Calculated properties

Crystal, Space group, System, Theory, Remark, Result
non-crystalline SiOCN with 11 atom % H (represented by Si₄₀O₄₀N₁₈C₁₀H₁₄), -, "one Kr atom, most stable site in a single supercell, center 2.87 Å from the nearest unperturbed host atom, shortest guest–host distance d(Kr–H) = 2.81 Å", r2SCAN+rVV10, not checked against measurements; the glass is a bond-switching model, "solution energy (relative to the free gas, negative if bound) -0.35 eV; vibrational zero-point contribution to the solution energy E_sol 0.01 eV"
TaC, Fm3̄m, "chlorine trapped by the carbon vacancy, Cl neighboring 6 Ta and 12 C, vacancy creation included, reference states: Cl₂(g) for added Cl, elemental carbon for removed C", PBEsol on rescaled r2SCAN geometries, not checked against measurements, energy of solution ΔE_sol (ZPE not included) 3.09 eV; solution energy including r2SCAN zero-point energy 3.14 eV
V, Im3̄m, "N–vacancy complex, N coordinated by 5 V, vacancy formation energy included, N referenced to gas-phase N₂", r²SCAN, "not checked against measurements; run without spin, though r2SCAN would give the crystal moments; a site further from the vacancy may bind it more", energy of solution ΔE_sol (ZPE not included) -0.52 eV; dissolution energy including zero-point vibrational energy -0.50 eV
amorphous Cu₅₀Ta₅₀ with one added Ti atom, -, "starting positions at the largest voids, after relaxation, mean over sites", RPBE on r2SCAN geometries, not checked against measurements; a learned potential made the glass, solution energy relative to bulk Ti 0.47 eV
amorphous Si₃N₄ with one added Mg atom, -, "total cell charge 0, mean over cells of the lowest-energy site", PBEsol on r2SCAN geometries, not checked against measurements; a learned potential made the glass; the guest binds to a flaw of the glass in some cells, solution energy relative to bulk Mg -1.00 eV; incorporation energy relative to an isolated Mg atom -2.72 eV
interstitial Tl atom in OSG (SiCOH) with two methyl groups per three Si atoms, -, "total cell charge 0, mean over cells of the lowest-energy site", r2SCAN+rVV10 on r2SCAN geometries, not checked against measurements; the glass is a bond-switching model, solution energy relative to bulk Tl 1.77 eV; incorporation energy relative to an isolated Tl atom -0.58 eV
P2O5-SiO2 glass with an atomic ratio Si:P of 8:1 (model composition Si₃₂P₄O₇₄), -, "one CO molecule, most stable site in a single supercell, center 2.76 Å from the nearest unperturbed host atom, shortest guest–host distance d(C–O) = 2.68 Å", r2SCAN on r2SCAN+rVV10 geometries, not checked against measurements; the glass is a bond-switching model, "solution energy (relative to the free gas, negative if bound) -0.02 eV"
an extra Li atom in densified amorphous SiO2, -, "charge +1, Fermi level at mid-gap, mean over cells' lowest sites", PBEsol on r2SCAN geometries, not checked against measurements; the glass is a bond-switching model, solution energy relative to bulk Li -1.91 eV; incorporation energy relative to an isolated Li atom -3.59 eV
Nb2N, P-31m, "Ru on N's site, the lowest of the inequivalent sites, rich limits set by the pure elements or spontaneous vacancies, ignoring other compounds", optB86b-vdW on r2SCAN geometries, not checked against measurements, "solution energy of Ru under Nb-rich conditions, relative to bulk Ru 3.92 eV; solution energy of Ru under N-rich conditions, relative to bulk Ru 7.07 eV"
densified SiO₂ glass, -, "one Ne atom, at one cell's lowest site, centred 3.02 Å from the nearest atom of the undisturbed glass, closest contacts Ne to O 3.03 Å and Ne to O 3.03 Å", rev-vdW-DF2 on r2SCAN+rVV10 geometries, not checked against measurements; the glass is a bond-switching model, "solution energy (relative to the free gas, negative if bound) -0.10 eV"
porous organosilicate glass (SiCOH) with two methyl groups to three Si (modelled as Si27C18O45H54), -, "one Cl2 molecule, at one cell's lowest site, centred 2.83 Å from the nearest atom of the undisturbed glass, closest contact Cl to O 2.86 Å", rev-vdW-DF2 on r2SCAN+rVV10 geometries, "not checked against measurements; the glass is a bond-switching model; for the intact gas, which may also react with the glass", "solution energy (relative to the free gas, negative if bound) -0.42 eV"
WN, Pm3̄m, "Si-for-W substitution, chemical-potential range limited by precipitation of the pure elements or by vacancies forming spontaneously, without other compounds as competing phases", optB86b-vdW on r2SCAN geometries, not checked against measurements, "solution energy of Si under W-rich conditions, relative to bulk Si 2.34 eV; solution energy of Si under N-rich conditions, relative to bulk Si 1.25 eV"
a-Ga₂O₃, -, "one H2O molecule, most stable site in a single supercell, center 2.59 Å from the nearest unperturbed host atom, shortest guest–host distance d(H–O) = 1.43 Å", rev-vdW-DF2 on r2SCAN+rVV10 geometries, "not checked against measurements; a learned potential made the glass; bonds of the glass change; for the intact gas, which may also react with the glass", "solution energy (relative to the free gas, negative if bound) -0.81 eV"
WC, P6̄m2, Mn-for-C substitution, optB86b-vdW on r2SCAN geometries, not checked against measurements, solution energy of Mn relative to bulk Mn and diamond 5.20 eV
one Mo atom dissolved in the fluorosilicate dielectric (SiOF) with 7% F, -, "total cell charge 0, mean over cells of the lowest-energy site", r2SCAN+rVV10 on r2SCAN geometries, not checked against measurements; the glass is a bond-switching model; the glass settled further in some cells, solution energy relative to bulk Mo 4.78 eV; incorporation energy relative to an isolated Mo atom -1.21 eV
Ni₂Si, Pnma, "oxygen trapped by the silicon vacancy, O coordinated by 1 Si and 4 Ni, vacancy formation energy included, O from H₂O releasing H₂, removed Si referenced to elemental Si", RPBE on rescaled r2SCAN geometries, not checked against measurements, energy of solution ΔE_sol (ZPE not included) 3.99 eV; solution energy including r2SCAN zero-point energy 3.79 eV
extra Ru atom in borophosphosilicate glass at a 3:2:14 ratio of B to P to Si, -, "+1 charge state, Fermi level at the middle of the gap, averaged over supercells using the most stable site in each", DD-PBE0 on r2SCAN geometries, not checked against measurements; the glass is a bond-switching model, incorporation energy relative to an isolated Ru atom -2.69 eV
PtAl₂, Fm3̄m, "interstitial C atom, preferred site, C with 1 Pt and 4 Al as neighbors, host Pt displaced from regular lattice positions, CH₄ as C source and H₂ as by-product", RPBE on rescaled r2SCAN geometries, "not checked against measurements; a lower, broken-up form of the interstitial isn't counted", energy of solution ΔE_sol (ZPE not included) 4.05 eV; solution energy including r2SCAN zero-point energy 3.51 eV
RuTi, Pm3̄m, "Al-for-Ti substitution, chemical-potential range limited by precipitation of the pure elements or by vacancies forming spontaneously, without other compounds as competing phases", optB86b-vdW on r2SCAN geometries, not checked against measurements, "solution energy of Al under Ru-rich conditions, relative to bulk Al -1.91 eV; solution energy of Al under Ti-rich conditions, relative to bulk Al -0.38 eV"
an extra Mo atom in amorphous In2O3, -, "charge +6, Fermi level at mid-gap, mean over cells' lowest sites", DD-PBE0 on r2SCAN geometries, not checked against measurements; a learned potential made the glass, incorporation energy relative to an isolated Mo atom -13.44 eV
RuAl, Pm3̄m, "Fe-for-Al substitution, chemical-potential range limited by precipitation of the pure elements or by vacancies forming spontaneously, without other compounds as competing phases", r²SCAN, not checked against measurements, "solution energy of Fe under Ru-rich conditions, relative to bulk Fe -0.15 eV; solution energy of Fe under Al-rich conditions, relative to bulk Fe 1.28 eV"
Ti₂N, P4₂/mnm, "fluorine trapped by the nitrogen vacancy, F coordinated by 6 Ti, vacancy formation energy included, F referenced to F₂ gas and removed N to elemental N", r²SCAN, not checked against measurements, energy of solution ΔE_sol (ZPE not included) 0.91 eV; dissolution energy including zero-point vibrational energy 0.94 eV
extra Li atom in low-density amorphous SiO₂, -, "+1 charge state, Fermi level at the middle of the gap, averaged over supercells using the most stable site in each", r2SCAN+rVV10 on r2SCAN geometries, not checked against measurements; the glass is a bond-switching model, solution energy relative to bulk Li -1.75 eV; incorporation energy relative to an isolated Li atom -3.37 eV
Pd₂Si, P6̄2m, "interstitial O atom, lowest-energy site, O referenced to H₂O with H₂ as by-product", r2SCAN+rVV10 on rescaled r2SCAN geometries, not checked against measurements, energy of solution ΔE_sol (ZPE not included) 1.93 eV; solution energy including r2SCAN zero-point energy 1.69 eV
an extra Co atom in amorphous Al2O3, -, "charge +1, Fermi level at mid-gap, mean over cells' lowest sites", r2SCAN+rVV10 on r2SCAN geometries, not checked against measurements; a learned potential made the glass, solution energy relative to bulk Co 1.45 eV; incorporation energy relative to an isolated Co atom -3.45 eV
an extra Cu atom in amorphous SiO2 of low density, -, "charge +1, Fermi level at mid-gap, mean over cells' lowest sites", r2SCAN+rVV10 on r2SCAN geometries, not checked against measurements; the glass is a bond-switching model, solution energy relative to bulk Cu 2.06 eV; incorporation energy relative to an isolated Cu atom -2.08 eV
Ta₄N₅, I4/m, "Al-for-N substitution, energetically preferred inequivalent site, rich-limit μ set by the bulk elements or by vacancies forming spontaneously, secondary compounds excluded", PBEsol on r2SCAN geometries, not checked against measurements, "solution energy of Al under Ta-rich conditions, relative to bulk Al 0.59 eV; solution energy of Al under N-rich conditions, relative to bulk Al 2.85 eV"
amorphous Ti₄₇N₃₃O₂₀ with one added Cu atom, -, "starting positions at the largest voids, after relaxation, mean over sites", RPBE on r2SCAN geometries, not checked against measurements; a learned potential made the glass; the glass settled further at some sites, solution energy relative to bulk Cu 1.78 eV
organosilica glass (SiCOH) with Si:CH3 = 3:1 (model composition Si₃₀C₁₀O₅₅H₃₀), -, "one NO molecule, most stable site in a single supercell, center 2.82 Å from the nearest unperturbed host atom, shortest guest–host distance d(O–H) = 2.70 Å", r2SCAN+rVV10, not checked against measurements; the glass is a bond-switching model; the search can miss sites where the gas takes an electron or reacts, "solution energy (relative to the free gas, negative if bound) -0.29 eV; vibrational zero-point contribution to the solution energy E_sol 0.02 eV"
amorphous Si₃N₄ with one added Ge atom, -, "total cell charge 0, mean over cells of the lowest-energy site", DD-PBE0 on r2SCAN geometries, not checked against measurements; a learned potential made the glass; the guest binds to a flaw of the glass in some cells, incorporation energy relative to an isolated Ge atom -1.75 eV
OSG (SiCOH) with one methyl group per Si atom (modeled as Si₂₂C₂₂O₃₃H₆₆), -, "one CH4 molecule, lowest-energy solute site in one amorphous cell, centred 2.07 Å from the nearest atom of the solute-free host, minimum solute–host separation r(H–H) = 2.50 Å", r2SCAN on r2SCAN+rVV10 geometries, not checked against measurements; the glass is a bond-switching model, "solution energy (relative to the free gas, negative if bound) -0.04 eV"
hydrogenated amorphous silicon carbide (SiC:H) with 42% H (modelled as Si40C44H60), -, "one CO2 molecule, at one cell's lowest site, centred 2.49 Å from the nearest atom of the undisturbed glass, closest contact O to H 2.32 Å", r2SCAN on r2SCAN+rVV10 geometries, "not checked against measurements; the glass is a bond-switching model; for the intact gas, which may also react with the glass", "solution energy (relative to the free gas, negative if bound) -0.04 eV"